Simulation summary

With HISS, we obtain for the ordered In0.5Ga0.5S (010) surface (space group P21/m) (film thickness 11.0 Å) a calculated bandgap energy of 1.9 eV.

With optB88-vdW, we obtain for the orthorhombic lithium indium disulfide (100) surface (film thickness 10.3 Å) an ionisation energy of 6.1 eV.

Calculations on the BaPd8P2 (001) surface (space group C2/m) (film thickness 15.0 Å) with r²SCAN yield an E_surf of 1.2 J/m².

Calculations on a (11-20) film of LaScSe2 (about 12 Å thick (on the ordered crystal's own axes), with Lu for the outermost La) with MGGAC yield a vacuum work function of 3.0 eV.

With MACE-MPA-0 (machine-learned potential), we obtain for a neutral S monovacancy (site 2 of 6) in Cd5ZnS6 (space group Pm) (24 atoms per supercell, pure elements as reference) a formation enthalpy of 2.5 eV.

Calculations on Mg2Ga5 (space group I4/mmm) with HISS yield a DOS within ~0.4 eV of E_F of 0.186 states/eV per atom.

With GGA-PBEsol, we obtain for Cd on the Al site (6-fold site) in mullite-type Bi2Al4O9 (1-in-8 replacement) (remark: doubtful) a total spin moment m_s of the cell of 0.500 μ_B and a max. atomic spin moment m_s of 0.087 μ_B.

Calculations on the RuNi5 (010) surface (space group Pmmn) (film thickness 11.2 Å) with HISS yield a DOS within ~0.2 eV of E_F of 0.243 states/eV per atom, a DOS spin polarization near E_F of -24.80 % and a max. atomic spin moment m_s of 1.989 μ_B.

With SOGGA, we obtain for the (110) surface of Ga (space group Cmcm) (15.7 Å film) a vacuum work function of 4.0 eV. In experiments on Ga (Cmce), the work function is 4.2 eV (metallic).

With PET-MAD-S 1.6 (machine-learned potential), we obtain for MgPb3S2Se2 (space group R3m) a second-order elastic constant C44 of 38.70 GPa, a ν_H of 0.293, a v_L (polycrystal) of 3.615 km/s, a transverse elastic wave velocity in the polycrystal of 1.955 km/s and a Debye temperature from elastic constants of 219.9 K.

With PET-OMat-S (machine-learned potential), we obtain for ordered Mg0.2Cd0.8S (space group I-4) a G_H of 18.30 GPa, an isotropic Young's modulus in the Voigt–Reuss–Hill (VRH) scheme of 49.30 GPa, a second-order elastic constant C11 of 73.51 GPa, a second-order elastic constant C12 of 41.00 GPa, a second-order elastic constant C13 of 46.59 GPa and a second-order elastic constant C33 of 67.89 GPa.

Calculations on Ca3Gd4O9 (space group R3) with r²SCAN yield a max. atomic spin moment m_s of 6.765 μ_B.